1. CsKRb2Li4Te4 in I4mm: evGW@r2SCAN theoretical band gap 4.27 eV
2. Ba2SnO4 in Pbam, #55: DFT-HSE06 theoretical band gap 3.58 eV
3. MnF3 in R-3c, #167, lattice fixed to that of CoF3: DFT-HSE06 theoretical band gap 0.00 eV
4. Sr4AsSbBr2 in P2/m, #10: vdW-DF-cx theoretical band gap 1.00 eV
5. Zr4InGeN2 in P-6m2, #187: rVV10 theoretical band gap 0.00 eV
6. ordered Ga0.5Al0.5N in Pmmn, #59, (100) biaxial strain, ε = -3%: rSCAN theoretical band gap 2.82 eV
7. CaO2 in C2/c, #15: DD-RSH-CAM theoretical band gap 7.72 eV
8. CaPbSeO6 in P312, #149: DFT (LDA) theoretical band gap 1.54 eV
9. TiMo3Se2Te6 in P3m1, #156, +1% strain applied along the [1-100] axis: r2SCAN+rVV10 theoretical band gap 0.00 eV
10. LaSc3 in Cmmm: DFT-HSE06 theoretical band gap 0.00 eV
11. Ti4Si3C in Pm-3m, #221: DFT-PBEsol theoretical band gap 0.00 eV
12. RhCu2Ga in P4/mmm, #123: DFT-HSE06 theoretical band gap 0.00 eV
13. Ba3Mg2Cu2P4 in P-3m1, #164, lattice fixed to that of Ba3Mg2Cu2As4: DFT-HSE06 theoretical band gap 1.04 eV
14. In5NP4 in R3m, +3% uniaxial strain along [0001], other dimensions held: DFT (LDA) theoretical band gap 0.00 eV
15. YInSc2Al2N6 in Cm, #8: DFT-r2SCAN theoretical band gap 1.52 eV
16. ScZnRhO4 in Imma: HISS theoretical band gap 3.74 eV